r²SCAN run on La2CdO4 (Pnma, orthorhombic) finished: magnetic moment = 0.0 μ_B/atom
r²SCAN run on TlIn2GaSe4 (I222, orthorhombic) finished: magnetic moment = 0.0 μ_B/atom
r²SCAN run on AgCdAlTe3 (I-42d, tetragonal) finished: magnetic moment = 0.0 μ_B/atom
r²SCAN run on Zn2SiO4-IV finished: magnetic moment = 0.0 μ_B/atom